Task: estimate the r2SCAN+rVV10 result for 2M-WS₂.
Answer: net spin moment 0.00 μB per atom

Q: What does r2SCAN give for CsNb₃O₁₂SeTe [P6₃, #173]?
A: The net spin moment is 0.00 μB per atom.

Q: What does r2SCAN give for K₂ZrP₂O₈ [P3̄, #147]?
A: The net spin moment is 0.00 μB per atom.

Task: estimate the r2SCAN result for PdGe [Pm3̄m, #221].
Answer: net spin moment 0.00 μB per atom

Task: estimate the r2SCAN result for TaLiF₆ [R3̄, #148].
Answer: net spin moment 0.00 μB per atom

Task: estimate the r2SCAN result for InCoRh₂ [Fm3̄m, #225].
Answer: net spin moment 0.72 μB per atom

Q: What does HSE06 give for Ba₂Si [Fm3̄m, #225]?
A: The net spin moment is 0.00 μB per atom.

Q: What does r2SCAN+D4 give for LiOCN [R3m]?
A: The net spin moment is 0.00 μB per atom.

Task: estimate the PBEsol result for Bi₃LaO₄S₂ [Pm, #6].
Answer: net spin moment 0.00 μB per atom

Q: What does r2SCAN+rVV10 give for NbTaCCl₂ [R3m, #160]?
A: The net spin moment is 0.00 μB per atom.

Q: What does r2SCAN give for AlGa [Aem2, #39]?
A: The net spin moment is 0.00 μB per atom.

Q: What does r2SCAN give for SrLiBrCl₂ [P6₃/mmc, #194]?
A: The net spin moment is 0.00 μB per atom.